First-principles data

* VRuIrAl in F4̄3m, No. 216: r2SCAN net magnetization 0.22 T, P(EF) 100 %
* Sr₃LaMg₈ in R3m, No. 160: r2SCAN (remark: metallic, and in good metals electrons carry most of the heat) bulk/shear modulus ratio 1.55, longitudinal wave velocity 4.53 km/s, vt 2.67 km/s, average sound velocity 2.95 km/s, θD 281 K, amorphous limit of the lattice thermal conductivity 0.56 W/(m·K)